ordered CdTe0.5Se0.25S0.25 (I-4, #82) (temperature: 300) was studied in Boltzmann equation in r2SCAN+rVV10, where its average lattice thermal conductivity at 300 K (r2SCAN+rVV10) equals 3.68 W m⁻¹ K⁻¹, its κ_lat along the lowest-conductivity axis (T = 300 K, BTE, r²SCAN) equals 3.68 W m⁻¹ K⁻¹, its anisotropy factor κ_lat(max)/κ_lat(min) at T = 300 K from the BTE with the r2SCAN meta-GGA equals 1.00, its average phonon linewidth-to-frequency ratio at 300 K from the Boltzmann transport equation with r2SCAN equals 2.75 % and its off-diagonal fraction κOD/κL at 300 K (BTE, r2SCAN) equals 2.55 %.
Y5Te4I (I4/m, #87) (temperature: 300) was studied in Boltzmann equation in r2SCAN+rVV10 (remark: without scattering by electrons; metallic, and in good metals electrons carry most of the heat; the lattice part leaves out scattering by electrons, so may be too high), where its average lattice thermal conductivity at 300 K (r2SCAN+rVV10) equals 1.91 W m⁻¹ K⁻¹, its κ_lat along the lowest-conductivity axis (T = 300 K, BTE, r²SCAN) equals 0.88 W m⁻¹ K⁻¹ and its anisotropy factor κ_lat(max)/κ_lat(min) at T = 300 K from the BTE with the r2SCAN meta-GGA equals 4.53.
Zn2SiTe4 (I-4, #82) (temperature: 300) was studied in Boltzmann equation in r2SCAN+rVV10, where its average lattice thermal conductivity at 300 K (r2SCAN+rVV10) equals 5.41 W m⁻¹ K⁻¹, its κ_lat along the lowest-conductivity axis (T = 300 K, BTE, r²SCAN) equals 4.06 W m⁻¹ K⁻¹, its anisotropy factor κ_lat(max)/κ_lat(min) at T = 300 K from the BTE with the r2SCAN meta-GGA equals 1.50, its average phonon linewidth-to-frequency ratio at 300 K from the Boltzmann transport equation with r2SCAN equals 0.80 % and its off-diagonal fraction κOD/κL at 300 K (BTE, r2SCAN) equals 1.00 %.
the calcium magnesium zinc phosphide CaMgZnP2 (P3m1, #156) (temperature: 300) was studied in Boltzmann equation in r2SCAN+rVV10, where its average lattice thermal conductivity at 300 K (r2SCAN+rVV10) equals 4.47 W m⁻¹ K⁻¹, its κ_lat along the lowest-conductivity axis (T = 300 K, BTE, r²SCAN) equals 3.61 W m⁻¹ K⁻¹, its anisotropy factor κ_lat(max)/κ_lat(min) at T = 300 K from the BTE with the r2SCAN meta-GGA equals 1.36, its average phonon linewidth-to-frequency ratio at 300 K from the Boltzmann transport equation with r2SCAN equals 1.98 % and its off-diagonal fraction κOD/κL at 300 K (BTE, r2SCAN) equals 2.72 %.
Within Boltzmann equation in r2SCAN+rVV10, the mercury indium telluride HgIn4Te3 (I-42m, #121) (temperature: 300) (remark: without scattering by electrons; metallic, and in good metals electrons carry most of the heat; the lattice part leaves out scattering by electrons, so may be too high) is found to have an average lattice thermal conductivity at 300 K (r2SCAN+rVV10) of 0.39 W m⁻¹ K⁻¹, a κ_lat along the lowest-conductivity axis (T = 300 K, BTE, r²SCAN) of 0.35 W m⁻¹ K⁻¹ and an anisotropy factor κ_lat(max)/κ_lat(min) at T = 300 K from the BTE with the r2SCAN meta-GGA of 1.18.
Within Boltzmann equation in r2SCAN+rVV10, monoclinic MnSb2S4 (C2/m) (remark: without scattering by spins) is found to have an average lattice thermal conductivity at 300 K (r2SCAN+rVV10) of 1.97 W m⁻¹ K⁻¹.
the mercury zinc telluride HgZn2Te3 (Imm2, #44) (temperature: 300) was studied in Boltzmann equation in r2SCAN+rVV10, where its average lattice thermal conductivity at 300 K (r2SCAN+rVV10) equals 2.12 W m⁻¹ K⁻¹, its κ_lat along the lowest-conductivity axis (T = 300 K, BTE, r²SCAN) equals 1.83 W m⁻¹ K⁻¹, its anisotropy factor κ_lat(max)/κ_lat(min) at T = 300 K from the BTE with the r2SCAN meta-GGA equals 1.40, its average phonon linewidth-to-frequency ratio at 300 K from the Boltzmann transport equation with r2SCAN equals 2.41 % and its off-diagonal fraction κOD/κL at 300 K (BTE, r2SCAN) equals 3.50 %.